Simulation summary

A (110)-oriented surface of Nb5W3 (space group P4/mmm) (slab thickness = 9.1 Å) was studied in PET-OMat-S (machine-learned potential), where its surface energy σ equals 2.46 J/m^2.

Within r2SCAN meta-GGA, a neutral niobium-on-indium antisite in NbIn (space group I4/mmm) (supercell size: 24 atoms) is found to have a mean outward displacement of first-shell atoms from the defect site of -0.069 Å and a largest displacement magnitude among host-lattice atoms of 0.242 Å.